1. Ni3CoN in R3m: PET-OMat-S (machine-learned potential) volume 10.6 Å^3/atom
2. AgNO3 (silver nitrate) in R-3c: DFT-PBE density 4.061 g cm⁻³, average nearest-neighbor distance 1.518 Å, lattice constant a 5.213 Å, lattice parameter c 17.71 Å, avg. NN distance at the Ag site (6 neighbors) 2.494 Å [measured: a = 5.203, c = 17.045 Å (calcite type (NaNO3 structure), hexagonal cell, 437 K); AgNO3 (Pbca): density = 4.35 g/cm³ (298 K)]
3. HfTi2VS8 in P2/m: SevenNet-0 (machine-learned potential) heat of formation -1.12 eV/atom
4. PbSrTi2O6 in Amm2: SevenNet-l3i5 (machine-learned potential) volume 12.7 Å^3/atom
5. fluorite-type cobalt disilicide: DFT-PBE density of states at the Fermi energy 0.350 states/eV per atom, average Fermi velocity 7.425 10⁵ m/s, polycrystalline shear modulus in the Voigt-Reuss-Hill approximation 66.19 GPa, Hill-averaged Young's modulus 176.8 GPa, stiffness matrix element C11 237.9 GPa, stiffness matrix element C12 149.6 GPa [measured: Young's modulus = 160 GPa, C11 = 225 GPa (single crystal, 298 K, ultrasonic), C12 = 138 GPa (single crystal, 298 K, ultrasonic)]
6. ScCoF5 in Cmcm: PBE+U heat of formation -3.37 eV/atom
7. BiBr3 (bismuth bromide) in P6322, -4.5% biaxial strain in the (0001) plane, other dimensions held: DFT (LDA) calculated band-gap energy 2.00 eV
8. Li8SrCaB4O12 in P2/m: DFT-PBE effective mass of electrons 0.61 mₑ